Compound, Case, Theory, Remark, Result
pair of neutral Zn and Tc atoms in vacuum, "lowest electronic state found, head-on collision, by centre-of-mass energy", scalar-relativistic r2SCAN, not checked against measurements; r2SCAN's free Tc atom has a configuration that isn't the lowest in CCSD(T), closest-approach distance at 1 eV 2.001 Å; closest-approach distance at 3 eV 1.823 Å; closest-approach distance at 10 eV 1.585 Å; closest-approach distance at 30 eV 1.340 Å; closest-approach distance at 100 eV 1.063 Å
pair of neutral Ge and Cs atoms in vacuum, "lowest electronic state found, head-on collision, by centre-of-mass energy", scalar-relativistic ωB97M-V, not checked against measurements, closest-approach distance at 1 eV 2.309 Å; closest-approach distance at 3 eV 2.098 Å; closest-approach distance at 10 eV 1.804 Å; closest-approach distance at 30 eV 1.510 Å; closest-approach distance at 100 eV 1.182 Å; closest-approach distance at 300 eV 0.913 Å
an isolated pair of neutral O and Xe atoms, "lowest electronic state found, head-on collision, by centre-of-mass energy", scalar-relativistic r2SCAN, not checked against measurements, closest-approach distance at 1000 eV 0.4759 Å; closest-approach distance at 3000 eV 0.3092 Å
pair of neutral C and Ag atoms in vacuum, "lowest electronic state found, head-on collision, by centre-of-mass energy", scalar-relativistic LDA, not checked against measurements, closest-approach distance at 1000 eV 0.412 Å; closest-approach distance at 3000 eV 0.2653 Å
pair of neutral Na and Hf atoms in vacuum, "lowest electronic state found, head-on collision, by centre-of-mass energy", scalar-relativistic CCSD(T), not checked against measurements, closest-approach distance at 300 eV 0.733 Å; closest-approach distance at 1000 eV 0.522 Å; closest-approach distance at 3000 eV 0.3585 Å
pair of neutral K and Pd atoms in vacuum, "lowest electronic state found, head-on collision, by centre-of-mass energy", scalar-relativistic CCSD(T), not checked against measurements, closest-approach distance at 1 eV 1.897 Å; closest-approach distance at 3 eV 1.750 Å; closest-approach distance at 10 eV 1.535 Å; closest-approach distance at 30 eV 1.304 Å; closest-approach distance at 100 eV 1.034 Å; closest-approach distance at 300 eV 0.807 Å
pair of neutral Ar and Cr atoms in vacuum, "lowest electronic state found, head-on collision, by centre-of-mass energy", scalar-relativistic MP2, "not checked against measurements; less sure, as one determinant describes the pair poorly", closest-approach distance at 10 eV 1.543 Å
pair of neutral He and Lu atoms in vacuum, "lowest electronic state found, head-on collision, by centre-of-mass energy", scalar-relativistic ωB97M-V, not checked against measurements, closest-approach distance at 1 eV 1.816 Å; closest-approach distance at 3 eV 1.508 Å; closest-approach distance at 10 eV 1.208 Å; closest-approach distance at 30 eV 0.934 Å; closest-approach distance at 100 eV 0.660 Å; closest-approach distance at 300 eV 0.4656 Å
an isolated pair of neutral F and Fe atoms, "lowest electronic state found, head-on collision, by centre-of-mass energy", scalar-relativistic CCSD(T), not checked against measurements, closest-approach distance at 1000 eV 0.3918 Å; closest-approach distance at 3000 eV 0.2454 Å
pair of neutral Ti and Ge atoms in vacuum, "lowest electronic state found, head-on collision, by centre-of-mass energy", scalar-relativistic CCSD(T), not checked against measurements, closest-approach distance at 1 eV 1.832 Å; closest-approach distance at 3 eV 1.718 Å; closest-approach distance at 10 eV 1.517 Å; closest-approach distance at 100 eV 1.006 Å; closest-approach distance at 300 eV 0.758 Å; closest-approach distance at 1000 eV 0.530 Å
pair of neutral B and As atoms in vacuum, "lowest electronic state found, head-on collision, by centre-of-mass energy", scalar-relativistic Hartree-Fock, not checked against measurements, closest-approach distance at 1 eV 1.510 Å; closest-approach distance at 3 eV 1.425 Å; closest-approach distance at 10 eV 1.246 Å; closest-approach distance at 30 eV 1.018 Å; closest-approach distance at 100 eV 0.742 Å; closest-approach distance at 300 eV 0.533 Å
pair of neutral Ca and Tl atoms in vacuum, "lowest electronic state found, head-on collision, by centre-of-mass energy", scalar-relativistic MP2, "not checked against measurements; lacks spin-orbit coupling, which matters here", closest-approach distance at 1 eV 2.443 Å; closest-approach distance at 3 eV 2.148 Å; closest-approach distance at 10 eV 1.806 Å; closest-approach distance at 30 eV 1.485 Å; closest-approach distance at 100 eV 1.152 Å